Computed values

CuIr3 [Cmmm, orthorhombic], -2.4% uniaxial strain along [100]
functional: HSE06
lowest optical phonon at the zone centre (negative if imaginary): 67.24 cm⁻¹